CdHgZn2Te3Se [Pm, #6] by Stillinger-Weber (force field) => bulk modulus 52 GPa
FeNi2Pt4 [Immm, #71] by EAM (force field) => bulk modulus 225 GPa
LaPtSbO6 [P312] by MACE-MPA-0+D3(BJ) (machine-learned potential) => bulk modulus 134 GPa
Na2LiLu3Rh3Sb3 [Imm2] by PBEsol => bulk modulus 101 GPa
Al2NP [Cm, #8] by PBEsol => bulk modulus 126 GPa
HfTaNbWSi2 [Cm, #8] by PBEsol => bulk modulus 212 GPa
CaMg5As4 [P-3m1, #164] by PET-OMAD-S (machine-learned potential) => bulk modulus 52 GPa
Cd4Zn3S7 [Imm2, #44] by Stillinger-Weber (force field) => bulk modulus 71 GPa
CaLa5 [P4/mmm, #123] by MACE-MPA-0 (machine-learned potential) => bulk modulus 25 GPa
CdZnSi2As4 [I-4, #82] by r²SCAN => bulk modulus 73 GPa
ZnCdHg2Te4 [P-42m, #111] by Stillinger-Weber (force field) => bulk modulus 45 GPa
Cd4HgSeTe4 [Imm2] by MACE-MPA-0+D3(BJ) (machine-learned potential) => bulk modulus 39 GPa
Li6Ac2AsP3 [Cm] by PBEsol => bulk modulus 55 GPa
La3IrPt [C2/m, #12] by PBEsol => bulk modulus 58 GPa
Hf3ZrTi2Ag6 [Cmm2] by r²SCAN => bulk modulus 124 GPa
SrMg5P4 [P-3m1, #164] by MACE-MPA-0 (machine-learned potential) => bulk modulus 61 GPa